Within MACE-MPA-0 (machine-learned potential), MgLaPtIn3 (space group Pmma, no. 51) (-3% biaxial strain in the (001) plane) is found to have a strain energy of 15.69 meV/atom and a ⟨σ_∥⟩ (tension positive) of -3.664 GPa. Within r²SCAN, Pd2MnGa (space group Fm-3m) is found to have a V/N of 14.6 Å3/atom. TiCr2Pd9 (space group P4/mmm, no. 123) was studied in optPBE-vdW, where its DOS within ~0.4 eV of E_F equals 1.005 states/eV per atom, its spin polarization ratio near the Fermi energy equals 42.88 % and its largest local magnetic moment (spin contribution) equals 2.996 μ_B. Within SevenNet-0 (machine-learned potential), YAu3B2 (space group P6/mmm, no. 191) is found to have a frequency of the lowest Γ-point optical mode (negative values denote imaginary frequencies) of -38.40 cm-1. C4H10N2S4 (space group P21/c, no. 14) was studied in r2SCAN+D3(BJ), where its electron effective mass equals 1.33 m_0. Ag3LaZr2 (space group P4/mmm) was studied in r²SCAN, where its formation energy per atom equals -0.03 eV/atom. Within GGA-PBEsol, LiTiSn2O6 (space group I4/m, no. 87) is found to have a V/N of 11.1 Å3/atom. PtCo2Pd (space group P3m1) was studied in r²SCAN, where its DOS within ~0.2 eV of E_F equals 0.772 states/eV per atom, its average Fermi velocity equals 4.084 10⁵ m/s, its spin polarization ratio near the Fermi energy equals -57.26 %, its largest local magnetic moment (spin contribution) equals 2.105 μ_B and its atomic orbital magnetic moment (most magnetic element) equals 0.092 μ_B.